Relaxed structures from a DFT study of interstitial H near the interface of SiO2 on relaxed Si0.25Ge0.75(001)

They can include metastable forms and reference structures, such as a clean host or a free molecule. Learned potentials proposed many of the starting structures, and made any amorphous part.

A periodic cell (Ge70H5O72Si66, charge -1), relaxed in HSE06:
213
Lattice="11.2212 0 0 0 11.2212 0 0.0683 0.5976 30.4881" pbc="T T T"
O 10.57 5.619 0.138
O 11.11 0.284 0.444
O 3.598 11.149 0.449
Ge 6.702 1.181 0.522
Ge 1.675 7.428 0.516
O 5.407 9.331 0.487
Si 6.595 6.332 0.626
H 3.042 3.097 0.74
Si 4.093 4.162 0.704
Si 0.944 1.479 0.795
Si 9.614 4.558 0.921
Si 10.066 10.33 0.885
Si 6.006 8.352 1.673
Si 2.773 0.413 1.811
Ge 5.709 2.949 1.945
Ge 2.898 5.837 1.92
Ge 0.107 8.629 2.007
Ge 8.337 0.18 2.069
Ge 11.063 3.077 2.096
Ge 8.261 5.869 2.279
Ge 4.375 7.275 3.242
Ge 4.205 1.606 3.346
Ge 1.609 10.041 3.308
Ge 1.442 4.437 3.369
Ge 7.023 9.83 3.352
Ge 9.731 1.617 3.503
Ge 9.864 7.261 3.454
Ge 7.046 4.25 3.552
Ge 0.051 0.147 4.737
Ge 5.588 0.094 4.722
Si 2.956 8.618 4.714
Si 2.84 3.019 4.753
Ge 5.575 5.749 4.78
Ge 0.022 5.787 4.821
Si 8.487 8.634 4.832
Si 8.438 2.96 4.965
Ge 1.448 1.606 6.129
Ge 1.497 7.241 6.115
Ge 7.069 7.175 6.138
Ge 7.005 1.512 6.187
Si 4.187 4.374 6.172
Si 9.849 4.383 6.218
Si 4.232 9.97 6.165
Si 9.868 9.998 6.171
Ge 2.85 0.162 7.544
Ge 5.642 8.596 7.541
Ge 0.035 2.989 7.568
Ge 5.599 2.979 7.554
Ge 2.836 5.787 7.56
Ge 8.457 5.776 7.585
Ge 0.047 8.612 7.553
Ge 8.474 11.366 7.576
Ge 4.213 1.589 9.006
Ge 9.85 1.587 8.999
Ge 7.053 4.348 8.994
Ge 1.447 4.372 8.998
Ge 4.233 7.206 8.982
Ge 9.843 7.212 8.997
Ge 1.461 9.985 9.006
Ge 7.064 9.964 8.992
Si 2.853 3.008 10.395
Si 8.478 2.984 10.385
Ge 5.616 5.765 10.384
Ge 11.223 5.752 10.397
Si 2.867 8.598 10.393
Si 8.445 8.602 10.39
Ge 0.031 11.386 10.419
Ge 5.647 11.387 10.398
Si 9.814 9.973 11.74
Ge 1.472 1.624 11.797
Ge 7.09 1.609 11.785
Si 9.829 4.343 11.776
Si 4.218 4.378 11.768
Ge 1.459 7.168 11.754
Ge 7.039 7.195 11.768
Si 4.248 9.975 11.755
Ge 8.431 5.737 13.143
Ge 11.189 8.556 13.085
Ge 2.918 11.399 13.149
Ge 0.029 3.024 13.214
Ge 5.664 3.065 13.156
Ge 2.833 5.728 13.203
Ge 5.596 8.586 13.188
Ge 8.492 11.377 13.18
Ge 1.401 9.97 14.415
Ge 4.35 1.62 14.578
Ge 9.849 1.614 14.63
Ge 9.843 7.104 14.551
Ge 4.145 7.202 14.635
Ge 7.095 9.933 14.577
Ge 1.455 4.357 14.726
Ge 7.007 4.469 14.68
Si 8.52 8.542 15.929
Si 2.666 8.61 15.919
Ge 0.097 11.364 15.943
Si 2.894 2.888 16.04
Si 8.437 3.029 15.987
Ge 5.767 11.38 15.995
Ge 11.247 5.833 16.13
Ge 5.576 5.931 16.137
Ge 3.776 10.388 17.026
Si 2.054 0.88 17.117
Si 10.322 9.532 17.101
Si 7.223 1.563 17.341
Si 0.836 7.85 17.254
Si 4.274 4.31 17.378
Si 7.076 7.395 17.42
Ge 9.918 4.216 17.483
H 10.938 3.173 17.969
O 8.412 0.921 18.308
O 7.767 6.287 18.379
Si 5.556 2.683 18.532
O 3.312 5.085 18.504
O 6.505 8.551 18.455
H 3.974 10.033 18.498
O 9.906 9.971 18.638
O 1.868 0.838 18.777
O 1.022 7.722 18.904
O 4.368 1.631 18.963
Si 8.897 5.509 19.224
Si 9.019 11.096 19.381
Si 2.938 1.609 19.714
O 0.912 5.243 19.662
Si 2.4 4.644 19.767
O 9.957 6.611 19.785
O 2.292 3.064 19.868
O 6.232 3.181 19.916
Si 6.667 9.16 19.947
Si 0.335 6.723 19.976
O 7.729 10.368 20.043
O 9.978 0.625 20.473
O 8.16 4.833 20.507
O 5.224 9.699 20.478
Si 6.725 4.258 20.99
O 7.141 8.004 20.994
O 5.592 5.407 21.07
O 3.207 1.011 21.173
O 3 5.149 21.164
O 4.01 7.519 21.284
O 0.673 7.189 21.479
Si 4.241 5.983 21.726
Si 4.444 9.009 21.728
Si 10.586 11.497 21.946
O 3.149 9.844 22.182
O 10.067 9.996 22.198
O 0.976 11.469 22.169
O 6.893 3.479 22.379
Si 2.583 11.359 22.367
Si 6.94 7.999 22.603
O 5.562 8.825 22.91
O 9.966 1.294 23.026
Si 0.514 6.937 23.064
O 6.869 6.495 23.164
O 4.214 5.836 23.331
O 8.172 8.663 23.347
O 11.01 5.527 23.356
Si 9.671 9.166 23.509
O 10.78 8.041 23.728
O 3.126 0.653 23.799
O 1.939 7.016 23.8
Si 6.614 3.041 23.903
O 5.267 2.172 24.033
O 7.795 2.048 24.365
Si 9.403 1.984 24.372
O 9.952 3.477 24.415
Si 3.204 6.317 24.505
Si 10.155 5.04 24.641
Si 7.158 5.923 24.657
O 6.56 4.417 24.771
O 8.758 5.83 24.799
O 9.607 10.071 24.807
Si 4.124 1.381 24.857
O 2.773 5.029 25.353
O 3.936 7.392 25.455
O 3.256 2.481 25.636
O 9.875 1.211 25.709
O 6.518 6.976 25.716
O 10.988 5.29 25.989
Si 10.226 10.887 26.015
O 4.766 11.585 25.953
O 0.611 10.673 26.092
Si 3.251 3.895 26.395
Si 5.192 7.594 26.46
O 5.238 9.166 26.86
O 4.688 4.252 27.023
Si 4.521 10.584 27.225
O 9.584 10.325 27.385
O 2.913 10.414 27.353
Si 1.429 11.002 27.46
O 1.325 1.37 27.643
O 2.227 3.806 27.612
Si 10.725 5.101 27.568
O 5.005 6.734 27.811
O 9.213 5.559 27.912
O 10.939 3.541 27.988
Si 5.221 5.181 28.241
Si 1.149 2.83 28.287
O 0.581 6.052 28.321
O 6.777 4.787 28.405
Si 10.322 9.764 28.715
O 0.647 10.284 28.678
O 5.037 11.169 28.658
O 10.409 8.165 28.817
Si 8.083 5.469 29.072
Si 0.197 7.085 29.517
O 4.386 4.913 29.574
O 7.641 6.901 29.695
H 7.472 2.338 29.776
O 1.424 2.732 29.853
O 9.514 10.352 29.97
O 8.705 4.509 30.243
Si 5.121 11.352 30.303
H 2.747 9.054 30.484

A periodic cell (Ge140H9O144Si132, charge +1), relaxed in HSE06:
425
Lattice="11.2212 11.2212 0 -11.2212 11.2212 0 0.0683 0.5976 30.4881" pbc="T T T"
O -0.637 5.577 0.112
O -0.645 16.779 0.092
Ge -4.827 12.573 0.272
O -0.093 0.309 0.355
O -0.04 11.535 0.374
Ge 1.711 7.392 0.456
O -5.773 9.344 0.457
O 5.398 9.296 0.458
O -7.705 11.036 0.456
O 3.607 11.114 0.456
Ge 6.694 12.396 0.491
Ge 1.667 18.641 0.481
Si 4.807 4.845 0.724
Si -4.527 6.377 0.722
Si 4.804 16.041 0.716
Si -4.521 17.61 0.74
Si 0.962 1.476 0.793
Si -1.004 10.31 0.839
Si 10.079 10.365 0.824
Si 1.017 12.711 0.807
Si -1.577 4.504 0.887
H -3.454 11.899 0.9
Si -1.58 15.718 0.883
Si -5.33 8.366 1.702
Si 5.899 8.378 1.722
Si -8.496 11.57 1.827
Si 2.799 11.603 1.823
Ge 2.915 5.806 1.877
Ge 5.689 14.158 1.922
Ge 2.915 17.042 1.862
Ge 0.184 8.586 1.98
Ge 8.348 11.412 2.031
Ge -5.581 14.196 1.98
Ge 0.099 19.861 1.957
Ge -0.162 3.039 2.093
Ge -0.124 14.282 2.083
Ge -2.897 5.76 2.321
Ge -2.62 11.248 2.29
Ge -2.884 16.98 2.324
Ge 1.46 4.396 3.328
Ge -6.928 7.281 3.274
Ge 4.304 7.272 3.275
Ge 7.067 9.822 3.326
Ge -9.656 10.016 3.329
Ge 1.628 10.023 3.315
Ge -7.076 12.813 3.323
Ge 4.194 12.84 3.333
Ge 1.481 15.642 3.338
Ge -1.347 7.27 3.423
Ge -4.214 9.785 3.36
Ge -1.35 18.503 3.432
Ge -1.51 1.608 3.508
Ge -1.412 12.903 3.59
Ge -4.17 15.428 3.599
Ge 7.027 15.418 3.58
Ge 0.033 0.147 4.746
Ge -5.639 11.331 4.702
Ge 5.606 11.313 4.688
Si 2.824 3.006 4.766
Ge -5.641 5.761 4.772
Ge 0.044 5.781 4.78
Ge 5.576 5.758 4.784
Si -8.306 8.628 4.753
Si -2.721 8.605 4.846
Si 2.937 8.62 4.763
Si 8.482 8.614 4.837
Ge 0.094 11.342 4.77
Si 2.847 14.236 4.761
Ge 0.043 17.014 4.781
Si -2.775 2.946 4.988
Si -2.776 14.181 5.028
Ge 1.435 1.593 6.14
Ge 1.485 7.223 6.126
Ge 1.483 18.449 6.134
Si -1.352 4.382 6.201
Si 4.184 4.367 6.162
Ge -4.155 7.163 6.152
Si -6.988 9.977 6.158
Si -1.347 9.987 6.176
Si 4.25 9.98 6.157
Si 9.863 9.988 6.17
Ge -4.216 12.71 6.207
Ge 7.007 12.713 6.192
Ge 1.469 12.829 6.154
Si -1.343 15.621 6.219
Si 4.191 15.602 6.166
Ge -4.151 18.389 6.152
Ge -5.581 8.6 7.542
Ge 5.642 8.598 7.547
Ge 5.598 14.193 7.55
Ge 0.034 2.987 7.576
Ge -2.749 5.762 7.584
Ge 2.834 5.771 7.566
Ge 0.039 8.595 7.568
Ge -2.741 11.344 7.59
Ge 8.474 11.348 7.585
Ge -8.369 11.382 7.553
Ge 2.869 11.376 7.56
Ge -5.629 14.194 7.557
Ge 0.041 14.209 7.579
Ge -2.752 16.994 7.593
Ge 2.834 16.997 7.568
Ge 0.033 19.826 7.565
Ge -1.376 1.581 8.997
Ge 1.449 4.361 9.005
Ge -6.991 7.203 8.978
Ge -1.384 7.201 9.009
Ge 4.229 7.2 8.976
Ge -9.76 9.976 9.005
Ge -4.157 9.951 9.001
Ge 1.465 9.975 9.005
Ge 7.066 9.954 9.001
Ge -7.013 12.808 9.014
Ge -1.372 12.804 8.998
Ge 4.217 12.814 9.017
Ge -4.162 15.556 8.99
Ge 1.453 15.585 9.009
Ge 7.059 15.555 8.988
Ge -1.382 18.43 9.014
Ge 0.004 5.743 10.403
Si -8.359 8.587 10.398
Si -2.783 8.587 10.404
Si 2.862 8.583 10.397
Ge -5.571 11.384 10.401
Ge 0.035 11.38 10.417
Ge 5.652 11.384 10.403
Si -8.374 14.219 10.41
Si -2.747 14.191 10.392
Si 2.85 14.219 10.411
Si 8.475 14.191 10.392
Ge -5.604 16.98 10.379
Ge 0.004 16.967 10.404
Ge 5.619 16.981 10.378
Si -2.783 19.814 10.406
Ge 0.034 22.605 10.417
Si -6.974 9.967 11.748
Si -1.407 9.966 11.737
Si 4.246 9.967 11.747
Si -1.406 21.19 11.739
Si -1.394 4.333 11.776
Ge -4.189 7.182 11.777
Ge 1.457 7.156 11.762
Ge -9.757 12.836 11.806
Ge -4.133 12.82 11.795
Ge 1.464 12.836 11.805
Ge 7.089 12.822 11.796
Si -7.002 15.595 11.766
Si -1.393 15.555 11.775
Si 4.221 15.596 11.766
Ge -4.189 18.405 11.776
Ge 1.459 18.378 11.762
Ge -2.793 5.723 13.148
Ge -0.036 8.548 13.088
Ge -8.304 11.387 13.148
Ge 2.915 11.385 13.146
Ge -2.793 16.945 13.146
Ge -0.034 19.77 13.087
Ge 0.02 3.015 13.225
Ge 2.832 5.716 13.209
Ge -5.635 8.58 13.192
Ge 5.586 8.58 13.19
Ge -2.728 11.364 13.187
Ge 8.494 11.366 13.187
Ge 0.02 14.236 13.223
Ge -5.561 14.28 13.162
Ge 5.66 14.281 13.163
Ge 2.833 16.938 13.21
Ge 1.4 9.96 14.414
Ge 1.402 21.181 14.413
Ge -1.381 18.314 14.547
Ge -1.382 7.092 14.55
Ge 4.132 7.201 14.636
Ge -4.127 9.918 14.578
Ge 7.093 9.918 14.575
Ge -6.875 12.828 14.576
Ge -1.376 12.822 14.638
Ge 4.343 12.827 14.573
Ge 9.844 12.823 14.64
Ge 4.134 18.423 14.637
Ge 1.453 4.346 14.73
Ge 1.451 15.567 14.728
Ge -4.218 15.682 14.682
Ge 7.003 15.682 14.685
Si -2.711 8.522 15.934
Si 2.655 8.606 15.925
Ge 0.097 11.345 15.942
Si -2.71 19.745 15.93
Si 2.657 19.828 15.927
Ge 0.098 22.567 15.94
Ge -5.457 11.368 15.992
Ge 5.76 11.367 15.987
Si -8.324 14.097 16.037
Si 2.894 14.094 16.035
Si -2.791 14.242 15.991
Si 8.429 14.241 15.994
Ge 0.013 5.818 16.134
Ge 5.565 5.927 16.134
Ge 0.013 17.04 16.133
Ge 5.564 17.15 16.139
Ge -7.446 10.383 17.028
Ge 3.774 10.381 17.027
Si -0.91 9.518 17.102
Si -9.168 12.091 17.111
Si 2.052 12.089 17.114
Si -0.909 20.739 17.098
Si 0.822 7.838 17.258
Si -4.006 12.778 17.341
Si 7.207 12.776 17.338
Si 0.822 19.059 17.256
Si -4.16 7.384 17.429
Si 7.061 7.383 17.42
Si -6.951 15.524 17.377
Si 4.264 15.523 17.373
Ge -1.31 4.203 17.491
Ge -1.31 15.425 17.49
H -0.289 3.159 17.967
H -0.289 14.383 17.967
O -2.806 12.144 18.297
O 8.4 12.134 18.296
O -3.471 6.266 18.375
O -3.473 17.488 18.368
O 3.3 5.078 18.493
O -4.724 8.541 18.462
O 6.492 8.54 18.45
H -7.248 10.03 18.499
H 3.975 10.029 18.497
Si -5.677 13.894 18.534
Si 5.539 13.896 18.53
O 3.287 16.296 18.485
O -1.333 9.961 18.632
O -1.331 21.183 18.629
O -9.365 12.046 18.767
O 1.858 12.04 18.77
O 1.012 7.714 18.906
O 1.008 18.935 18.905
O -6.867 12.841 18.951
O 4.352 12.845 18.962
Si -2.335 5.499 19.225
Si -2.34 16.721 19.222
Si -2.214 11.092 19.375
Si 9.001 11.087 19.372
O 0.896 5.23 19.641
Si -8.297 12.82 19.705
Si 2.92 12.82 19.712
O 0.893 16.454 19.651
Si 2.384 4.634 19.753
O -1.277 6.606 19.775
O 2.266 14.273 19.848
Si 2.379 15.853 19.751
O -1.282 17.827 19.775
O 2.278 3.054 19.85
Si 6.653 9.151 19.943
O -5.01 14.393 19.921
O 6.215 14.408 19.906
Si 0.323 6.708 19.97
Si -4.565 9.162 19.951
O -3.514 10.381 20.029
O 7.711 10.362 20.032
Si 0.317 17.933 19.972
O -3.068 4.822 20.509
O -6.01 9.694 20.482
O 5.211 9.69 20.476
O -1.254 11.831 20.472
O 9.956 11.836 20.465
O -3.077 16.045 20.504
O -4.072 8.022 21.005
O 7.133 7.995 20.988
Si -4.517 15.481 20.985
Si 6.705 15.491 20.976
O 5.589 16.658 21.034
O 2.994 16.352 21.144
O -5.645 16.635 21.055
O 2.982 5.138 21.152
O -8.033 12.222 21.164
O 3.182 12.228 21.174
O 3.98 7.516 21.271
O 3.97 18.74 21.262
O 0.662 7.149 21.481
O 0.651 18.382 21.481
Si 4.22 5.981 21.706
Si -6.803 9 21.722
Si 4.427 9 21.723
Si 4.227 17.206 21.691
Si -0.657 11.47 21.944
Si 10.559 11.473 21.934
O -8.093 9.84 22.185
O 3.138 9.84 22.186
O -1.161 9.962 22.191
O -10.273 11.464 22.158
O 0.953 11.457 22.177
O -1.16 21.183 22.172
Si 2.56 11.349 22.364
Si -8.668 11.351 22.353
O -4.361 14.713 22.383
O 6.833 14.72 22.374
Si -4.292 8.009 22.611
Si 6.93 7.986 22.596
O -5.693 8.794 22.91
O 5.547 8.8 22.905
O -1.304 12.468 23.03
O 9.916 12.465 23.027
Si 0.49 6.898 23.062
Si 0.495 18.131 23.065
O -4.321 6.494 23.156
O -4.349 17.7 23.16
O 4.197 5.837 23.315
O 8.16 8.648 23.349
O 4.219 17.051 23.299
O -0.205 5.475 23.375
O -3.094 8.712 23.384
O -0.231 16.724 23.375
Si -1.567 9.146 23.508
Si -1.558 20.366 23.491
O -0.502 7.977 23.71
O -0.452 19.241 23.732
O 1.906 6.999 23.816
O -8.14 11.88 23.789
O 3.095 11.868 23.802
O 1.922 18.195 23.799
Si -4.65 14.267 23.898
Si 6.562 14.274 23.892
O -6.016 13.428 24.035
O 5.19 13.447 24.052
O 7.715 13.236 24.325
Si 9.322 13.176 24.344
O -1.356 3.448 24.371
O -3.492 13.241 24.352
Si -1.884 13.18 24.352
O -1.343 14.676 24.373
Si 3.193 6.314 24.49
Si 3.204 17.506 24.474
Si -1.087 4.991 24.638
Si -4.051 5.921 24.647
Si -1.097 16.223 24.641
Si -4.07 17.138 24.655
O -2.454 5.828 24.831
O -1.546 10.045 24.814
O 9.614 10.066 24.78
Si -7.143 12.603 24.84
O -4.678 15.636 24.785
O 6.558 15.643 24.778
O -2.472 17.045 24.837
Si 4.086 12.594 24.859
O 2.807 16.204 25.326
O 2.803 5.022 25.362
O 3.917 7.398 25.439
O 3.921 18.581 25.436
O -4.701 6.978 25.701
O 6.506 6.976 25.71
O -1.418 12.434 25.713
O 9.769 12.435 25.714
O 3.202 13.642 25.702
O -8.009 13.672 25.673
O -6.485 11.568 25.918
O 4.763 11.569 25.934
O -0.25 5.156 26.003
Si -1 10.909 26.015
Si 10.177 10.902 25.995
O -0.256 16.392 26.003
O 0.612 10.779 26.132
O 0.569 21.993 26.093
Si 3.228 3.877 26.401
Si -6.039 7.574 26.422
Si 5.176 7.594 26.433
Si 3.228 15.085 26.396
O -6.019 9.144 26.837
O 5.217 9.156 26.868
O -6.563 15.407 27.085
O 4.657 15.408 27.072
Si -6.756 10.555 27.16
Si 4.515 10.585 27.208
O -8.358 10.401 27.311
O -1.643 10.324 27.386
O 9.549 10.291 27.357
O 2.908 10.446 27.382
Si -9.828 11.017 27.465
Si 1.427 11.034 27.509
O 2.194 3.831 27.616
Si -0.489 5.076 27.585
O 2.191 15.068 27.61
Si -0.482 16.313 27.587
O 4.987 6.717 27.784
O -9.893 12.591 27.778
O 1.321 12.604 27.821
O 5.009 17.931 27.78
O -1.988 5.583 27.949
O -1.98 16.815 27.96
O -0.273 3.556 28.141
O -0.27 14.793 28.15
Si -5.98 16.397 28.211
Si 5.239 16.384 28.21
O 0.579 6.092 28.271
O -4.413 16.009 28.325
O 6.801 15.982 28.341
O 0.591 17.327 28.267
Si 1.178 2.853 28.368
Si 1.184 14.098 28.383
O -6.259 11.124 28.62
O 5.05 11.163 28.646
Si -0.912 9.761 28.708
O 0.646 10.235 28.685
Si -0.938 20.972 28.688
O 0.617 21.455 28.651
O -0.871 8.164 28.875
O -0.884 19.376 28.867
Si -3.148 5.436 29.057
Si -3.144 16.669 29.062
Si 0.181 7.079 29.491
H -4.099 13.725 29.502
Si 0.177 18.306 29.489
O 4.525 16.199 29.65
O -3.682 6.835 29.73
H 7.455 13.547 29.739
O -6.67 16.187 29.662
O -3.678 18.061 29.746
O 1.565 2.808 29.93
O 9.488 10.379 29.938
O 1.574 14.072 29.944
O -1.69 10.39 29.979
O -2.548 4.49 30.249
Si -6.211 11.301 30.239
Si 5.122 11.334 30.279
O -2.563 15.699 30.251
H 2.781 9.016 30.417
H 2.741 20.253 30.424
